DFT results

When Cl substituting for Se (site 2 of 4) in HfSnS2Se2 (P3m1) (1 in 16) is calculated with r2SCAN+D3(BJ)-ATM, the substitution energy is -0.63 eV. We ran r2SCAN+rVV10 on a gold-on-zinc substitution (site 2 of 6) in Mg1 Se5 Te2 Zn6 (R3m) (site fraction 1/18) (remark: doubtful: it includes the strain energy of another functional's geometry) and found that its substitution energy is 1.63 eV. When an indium-on-gallium substitution in B2 Ga1 Mg2 Rh5 (P4/mbm) (site fraction 1/4) is calculated with r²SCAN, the substitution energy is 1.03 eV. When a copper-on-palladium substitution (next to 8 Ag and 4 Pd) in Ag5 Pd4 (C2/m) (site fraction 1/16) is calculated with BLYP (remark: doubtful: it includes the strain energy of another functional's geometry), the substitution energy is 0.19 eV. When an aluminum-on-cobalt substitution in Ca1 Co1 Ga4 (P2₁/m) (site fraction 1/4) is calculated with GAM (remark: doubtful: it includes the strain energy of another functional's geometry), the substitution energy is 0.64 eV. When a tin-on-niobium substitution (site 1 of 2) in Mo4 Nb2 W1 (R3m) (site fraction 1/8) is calculated with MACE-MPA-0 (machine-learned potential), the substitution energy is 1.10 eV. We ran r²SCAN on a gallium-on-silicon substitution (site 4 of 8) in Ge1 Si4 Sn1 (Pm) (site fraction 1/16) (remark: doubtful) and found that its substitution energy is -0.14 eV. When Ti substituting for Nb in CsNbCl6 (R-3m) (1 in 4) is calculated with r²SCAN, the substitution energy is 0.86 eV.